Computed values

[DFT-LDA] cubic antiperovskite Na3OCl, -2% (001) biaxial strain: ε(0) = 13